First-principles data

Formula; Case; Theory; Remark; Result
TiN (100), bare; "reaction [C2H6N]* + RuCpEt(CO)2 → [C2H6N]Ru(C5H5)Et(CO)* + CO (RuCpEt(CO)2 = dicarbonyl(cyclopentadienyl)(ethyl)ruthenium) at a full inhibitor layer of bis(dimethylamino)dimethylsilane (bound by SiMe2(NMe2)2 → SiC4H12N* + C2H6N*; 1.1 per nm²), less one molecule per cell,, 1.78 nm² cell"; optB88-vdW//r2SCAN+rVV10; not checked against measurements; "E(adsorbed products) − E(separated reactants) 0.99 eV; ΔE, separated reactants → separated products 0.92 eV"
amorphous SiO2 surface bearing 4.1 OH groups per nm²; "reaction C10H23Si* + H2 → C10H24Si + H* at a full inhibitor layer of (dimethylamino)dimethyl(octyl)silane (bound by SiMe2(nOct)(NMe2) + H* → SiC10H23* + C2H7N; 2.8 per nm²), 1.45 nm² cell"; r2SCAN+rVV10; "this method missed its lab check on layers' densities and losses; one patch of a glass that a learned potential made; the reference surface relaxed to a lower form; the slab has a lower form"; "E(adsorbed products) − E(separated reactants) 0.95 eV; ΔE, separated reactants → separated products 1.95 eV; energy required to desorb the gaseous product 1.00 eV"
a-MoO3 with 4.1 OH/nm² (Mo native oxide model); "tricarbonyl(trimethylenemethane)ruthenium adsorbed on a full inhibitor layer of bis(dimethylamino)dimethylsilane (bound by SiMe2(NMe2)2 + H* → SiC4H12N* + C2H7N; 2.0 per nm²), 1.46 nm² cell"; optB88-vdW//r2SCAN+rVV10; "not checked against measurements; one patch of a glass that a learned potential made"; adsorption energy for molecular (undissociated) adsorption, negative if favorable -0.76 eV
bare W(110); "reaction Mo(NMe2)4 → C8H23MoN4* + H* (by C-H scission; Mo(NMe2)4 = tetrakis(dimethylamido)molybdenum) at a full inhibitor layer of butanethiol (bound by BuSH → C4H9S* + ½ H2; 6.1 per nm²), 1.48 nm² cell, gas at 10 Pa"; transition-state theory on rev-vdW-DF2//r2SCAN+rVV10; "not checked against measurements; from a constrained structure, not a true saddle; the final products' energy is unknown; with estimated vibrations"; "lg(r_net / s⁻¹) per site, competing pathways excluded, T = 150 °C -94.2; lg(r_net / s⁻¹) per site, competing pathways excluded, T = 250 °C -77.4; lg(r_net / s⁻¹) per site, competing pathways excluded, T = 350 °C -65.9"
clean Co(0001); bis(ethylbenzene)molybdenum adsorbed, 1.47 nm² cell, gas at 10 Pa; transition-state theory on optB88-vdW//r2SCAN+rVV10; "not checked against measurements; a structure isn't fully relaxed; the adsorbed molecule has a nearly broken bond"; log₁₀ of the equilibrium fractional surface coverage of the undissociated molecule at 250 °C, reactions excluded 0.0
disordered RuO2 layer on Ru(0001), with 3.8 OH per nm² (a model of ruthenium's native oxide); reaction O-H* + HfCp(OMe)3 → O-Hf(C5H5)(OMe)2* + MeOH (HfCp(OMe)3 = (cyclopentadienyl)trimethoxohafnium), 1.57 nm² cell; RPBE//r2SCAN+rVV10; "not checked against measurements; a structure isn't fully relaxed; its electronic state is in doubt; one patch of a glass that a learned potential made; the path is probably at a poor site"; "E(adsorbed products) − E(separated reactants) 0.43 eV; energy required to desorb the gaseous product 0.13 eV"
Co native oxide surface model: wurtzite CoO(0001), 5.7 OH/nm², all bridging; "reaction O-[C6H11]* + Ru(EtCp)2 → O-Ru(EtCp)* + [C6H11]EtCp (Ru(EtCp)2 = bis(ethylcyclopentadienyl)ruthenium) at a full inhibitor layer of 3-hexyne (bound by hexyne + H* → C6H11*; 2.8 per nm²), 1.40 nm² cell, gas at 10 Pa"; transition-state theory on rev-vdW-DF2//r2SCAN+rVV10; "not checked against measurements; from a constrained structure, not a true saddle; the final products' energy is unknown; this method nearly closes the oxide's gap; with estimated vibrations"; "lg(r_net / s⁻¹) per site, competing pathways excluded, T = 150 °C -69.8; lg(r_net / s⁻¹) per site, competing pathways excluded, T = 250 °C -56.6; lg(r_net / s⁻¹) per site, competing pathways excluded, T = 350 °C -47.7"
clean Ir(111); "MoCl5 adsorbed on a full inhibitor layer of aniline (bound by aniline → aniline*; 1.3 per nm²), less one molecule per cell,, 1.59 nm² cell"; transition-state theory on r2SCAN+rVV10; "not checked against measurements; with estimated vibrations"; "Arrhenius activation energy Ea,des for desorption of the intact molecule, T = 400 °C 4.29 eV; log10(ν_des / s⁻¹) for desorption of the intact molecule at 400 °C 19.1; log10 of the rate constant for non-dissociative desorption in s⁻¹ at 250 °C -22.3; log10 of the rate constant for non-dissociative desorption in s⁻¹ at 400 °C -13.0; log10 of the rate constant for non-dissociative desorption in s⁻¹ at 550 °C -7.2"
clean Pt(111); "reaction MoCl5 → MoCl4* + Cl* at a full inhibitor layer of pyridine (bound by pyridine → C5H4N* + ½ H2; 4.2 per nm²), 1.67 nm² cell, gas at 10 Pa"; transition-state theory on r2SCAN+rVV10; "not checked against measurements; each molecule is taken to wait as the bound ion; the adsorbed precursor is ionized, so this holds only at about one per cell; with estimated vibrations"; "Arrhenius activation energy at 400 °C, relative to the adsorbed state 1.00 eV; log10(A / s⁻¹) for the reaction from the adsorbed state at 400 °C 11.9; log10 of the first-order rate constant for reaction of the adsorbed species, in s⁻¹, at 400 °C 4.4; log10 of the site-normalized forward reaction rate in s⁻¹ at 400 °C, treating the reaction as irreversible 3.9"
clean Cu(111); "reaction AlCl3 → AlCl2* + Cl* at a full inhibitor layer of aniline (bound by aniline → C6H6N* + ½ H2; 5.4 per nm²), 1.48 nm² cell, gas at 10 Pa"; transition-state theory on rev-vdW-DF2//r2SCAN+rVV10; "not checked against measurements; an inhibitor lifts off the surface, over an unknown barrier; from a constrained structure, not a true saddle; includes a rearrangement of the surface; the top may be a constrained point on the way into the layer; with estimated vibrations"; "Arrhenius activation energy at 250 °C, relative to the adsorbed state 0.69 eV; log10 of the first-order rate constant for reaction of the adsorbed species, in s⁻¹, at 250 °C 6.8; log10 of the rate constant of the reverse reaction in s⁻¹ at 250 °C 8.0; log10 of the site-normalized forward reaction rate in s⁻¹ at 250 °C, treating the reaction as irreversible 0.5"
clean CoSi2(111) whose top three atomic planes are Si, Co and Si, in that order; "reaction [C6H5N]H* + MoO2Cl2 → [C6H5N]MoOCl2(OH)* at a full inhibitor layer of aniline (bound by aniline → C6H6N* + H*; 3.6 per nm²), 1.10 nm² cell, gas at 10 Pa"; transition-state theory on optB88-vdW//r2SCAN+rVV10; "not checked against measurements; an unconfirmed saddle; with estimated vibrations"; log10 of the first-order rate constant for reaction of the adsorbed species, in s⁻¹, at 400 °C -1.5
aminated monoclinic HfO2(001), with 3.8 bridging NH2 and 3.8 bridging OH per nm²; "reaction O-H* + MoO2Cl2 → O-MoO2Cl* + HCl at a full inhibitor layer of aniline (bound by aniline + NH2* → C6H6N* + NH3; 3.8 per nm²), 1.06 nm² cell"; HSE06-D3(BJ)//r2SCAN+rVV10; "not checked against measurements; from a constrained structure, not a true saddle; the slab has a lower form"; "ΔE‡ relative to the separated reactants 1.11 eV; activation barrier from the adsorbed state 1.84 eV; ΔETS, inhibited minus uninhibited surface, each at its best site 1.91 eV"
ruthenium (0001) surface with an ordered (2×2) oxygen adlayer in hcp hollows at 1/4 monolayer coverage; "HfCl4 adsorbed on a full inhibitor layer of (dimethylamino)trimethylsilane (bound by SiMe3(NMe2) → SiC3H9* + C2H6N*; 1.1 per nm²), less one molecule per cell,, 1.76 nm² cell"; optB88-vdW//r2SCAN+rVV10; not checked against measurements; adsorption energy for molecular (undissociated) adsorption, negative if favorable -2.59 eV
AlN(0001), with NH2 on three in four of the top Al atoms and NH3 on the rest, carrying the product of N-H* + Mo(NMe2)4 → N-Mo(NMe2)3* + HNMe2; reaction Mo(NMe2)3* + H2 → MoH(NMe2)2* + HNMe2, 1.00 nm² cell; r2SCAN+rVV10; "the polar slab has an unscreened field; the precursor's own reaction is doubtful; the reference surface relaxed to a lower form"; "H–N separation at the saddle point for the bond that forms 1.47 Å; Mo–H separation at the saddle point for the bond that forms 1.88 Å; H-H distance at the transition state, for a bond that the reaction breaks 0.91 Å; dTS(Mo–N) of the bond cleaved in the reaction 2.30 Å; minimum possible magnitude of the transition state's imaginary frequency 670 cm-1; ΔZPE‡ relative to the separated reactants 0.15 eV"
(0001) facet of hexagonal La2O3 bearing 10.0 hydroxyl (OH) groups per square nanometer; "reaction O-H* + Hf(NMe2)4 → O-Hf(NMe2)3* + HNMe2 (Hf(NMe2)4 = tetrakis(dimethylamido)hafnium) at a full inhibitor layer of aniline (bound by aniline + OH* → C6H6N* + H2O; 3.3 per nm²), less one molecule per cell,, 1.20 nm² cell"; optB88-vdW//r2SCAN+rVV10; "not checked against measurements; the slab has a lower form; the surface has many forms, and lower ones may exist"; "ΔE‡ relative to the separated reactants 0.07 eV; activation barrier from the adsorbed state 1.23 eV; ΔETS, inhibited minus uninhibited surface, each at its best site 1.68 eV; E(adsorbed products) − E(separated reactants) -0.92 eV; ΔE, separated reactants → separated products -1.11 eV"
amorphous InGaZnO4 with 6.9 OH per nm²; "tricarbonyl(trimethylenemethane)ruthenium adsorbed on a full inhibitor layer of aniline (bound by aniline + OH* → C6H6N* + H2O; 4.3 per nm²), 1.16 nm² cell"; HSE06-D3(BJ)//r2SCAN+rVV10; "not checked against measurements; one patch of a glass that a learned potential made; the slab has a lower form"; adsorption energy for molecular (undissociated) adsorption, negative if favorable -0.56 eV
amorphous Al2O3 with 7.2 F per nm²; "tricarbonyl(trimethylenemethane)ruthenium adsorbed on a full inhibitor layer of aniline (bound by aniline → aniline*; 0.9 per nm²), 1.11 nm² cell"; ωB97M-V//r2SCAN+rVV10; "not checked against measurements; one patch of a glass that a learned potential made; the slab has a lower form"; adsorption energy for molecular (undissociated) adsorption, negative if favorable -0.74 eV
TiN(111), with a full layer of F in the places of the next N versus amorphous SiO2 with 4.1 OH per nm²; initial uptake of MoOCl4 with no inhibitor, precursor at 10 Pa; transition-state theory on rev-vdW-DF2//r2SCAN+rVV10 (no better than guessing on published processes); "this method missed its lab check on sticking probabilities; first steps on ideal surfaces, not a film's selectivity; one patch of a glass that a learned potential made; the slab has a lower form; this approach missed its lab check on selectivity"; "log10 of the uptake rate on F-covered TiN over that on SiO2 (250 °C) -2.7; log10 of the uptake rate on F-covered TiN over that on SiO2 (400 °C) -2.4"
amorphous WO3 with 4.1 OH per nm² (a model of tungsten's native oxide), carrying the product of Mo(C6H6)2 → Mo(C6H6)* + C6H6; reaction Mo(C6H6)* + H2 → MoH(C6H6)* + H* (with that H on an atom that held the fragment), 1.46 nm² cell; HSE06-D3(BJ)//r2SCAN+rVV10; "not checked against measurements; one patch of a glass that a learned potential made; the precursor's own reaction is doubtful"; E(adsorbed products) − E(separated reactants) 0.58 eV
clean distorted cubic-phase TaN(100); "MoCl5 adsorbed on a full inhibitor layer of (dimethylamino)trimethylsilane (bound by SiMe3(NMe2) → SiC5H14N* + ½ H2; 1.9 per nm²), 1.54 nm² cell, gas at 10 Pa"; transition-state theory on rev-vdW-DF2//r2SCAN+rVV10; "not checked against measurements; its electronic state is in doubt; the ideal slab's distortion is peculiar to this cell; with estimated vibrations"; log₁₀ of the equilibrium fractional surface coverage of the undissociated molecule at 400 °C, reactions excluded 0.0
H-terminated Ge(100)-(2×1), one H per surface dimer atom; reaction Ge-H* + SiHCl3 → Ge-SiHCl2* + HCl, 1.28 nm² cell, gas at 10 Pa; transition-state theory on r2SCAN+rVV10; "this method missed its lab check on sticking probabilities; with estimated vibrations"; "log10(A / s⁻¹) for the reaction from the adsorbed state at 250 °C 12.5; log10 of the first-order rate constant for reaction of the adsorbed species, in s⁻¹, at 250 °C -3.6"
clean Rh(111); "reaction MoO2Cl2 → MoO2Cl* + Cl* at a full inhibitor layer of butanethiol (bound by BuSH → C4H9S* + ½ H2; 7.0 per nm²), 0.99 nm² cell, gas at 10 Pa"; transition-state theory on rev-vdW-DF2//r2SCAN+rVV10; "not checked against measurements; a product has no bond to the surface, and might desorb; an inhibitor lifts off the surface, over an unknown barrier; an unconfirmed saddle; includes a rearrangement of the surface; its electronic state is in doubt; r2SCAN+rVV10's magnetism here may be an artefact; the inhibitors move aside, over an unknown barrier; with estimated vibrations"; log10 of the rate constant of the reverse reaction in s⁻¹ at 400 °C 4.9
bare Mo(110); "reaction C5H9O* + H2 → C5H10O + H* at a full inhibitor layer of pivalic acid (bound by tBuCOOH → C5H9O* + O* + ½ H2; 2.6 per nm²), 1.54 nm² cell"; r2SCAN+rVV10; -; "QTAIM charge of the reacting C atom at the transition state 0.00 e; QTAIM charge of the reacting O atom at the transition state -1.16 e"
NiAl (110), bare; "reaction C4H9S* → C4H9* + S* at a full inhibitor layer of butanethiol (bound by BuSH → C4H9S* + ½ H2; 6.5 per nm²), 0.92 nm² cell"; optB88-vdW//r2SCAN+rVV10; r2SCAN+rVV10 missed its lab check on layers' densities and losses; barrier height 0.95 eV
clean Ta(110); reaction Ru(EtCp)2 → Ru(EtCp)* + EtCp* (Ru(EtCp)2 = bis(ethylcyclopentadienyl)ruthenium), 1.23 nm² cell; RPBE//r2SCAN+rVV10; not checked against measurements; E(adsorbed products) − E(separated reactants) -2.55 eV
bare tetragonal W2N(001) in the β-Mo2N structure; reaction Ru(tmm)(CO)3 → Ru(tmm)(CO)2* + CO* (Ru(tmm)(CO)3 = tricarbonyl(trimethylenemethane)ruthenium), 1.46 nm² cell; rev-vdW-DF2//r2SCAN+rVV10; "r2SCAN+rVV10 missed its lab check on barriers; an unconfirmed saddle; its electronic state is in doubt; the adsorbed molecule has a nearly broken bond; the saddle may be that of another motion; the slab has a lower form"; activation barrier from the adsorbed state 0.72 eV